Within optB88-vdW on rev-vdW-DF2 geometries, an ordered monolayer of the phosphonic acid C11H26NO3P (R-PO(OH)2 → RPO3H* + H*, R = 11-aminoundecyl, H* on a surface anion) on clean (101) facet of anatase-phase TiO$_2$ (remark: not checked against measurements; a small difference, which magnifies errors; at one density or more, protons moved, so the layer isn't quite the equation's product) is found to have an incremental reaction energy per added molecule (3.45 → 5.17 nm⁻², negative if exothermic) of -3.0 eV.
An ordered monolayer of the amine C12H27N (R-NH2 → RNH2*, R = dodecyl) on adsorbate-free GaN(10$\bar{1}$0) was studied in BEEF-vdW on rev-vdW-DF2 geometries (remark: not checked against measurements; a small difference, which magnifies errors; at one density or more, protons moved, so the layer isn't quite the equation's product), where its incremental reaction energy per added molecule (2.43 → 3.04 nm⁻², negative if exothermic) equals -3.6 eV and its incremental reaction energy per added molecule (3.04 → 4.06 nm⁻², negative if exothermic) equals -1.5 eV.